Calculated properties

According to MPB, on r²SCAN with the gap of G₀W₀@r²SCAN, AgInTeS (I2$_{1}$2$_{1}$2$_{1}$, #24) (gap: G0W0, wavelength: 1310, height: 262) has a least pitch of two waveguides at 1310 nm of 1156 nm.
According to MPB, on r²SCAN with the gap of HSE06, LiBeAs (P4/nmm) has a least pitch of two waveguides at 1310 nm of 1058 nm.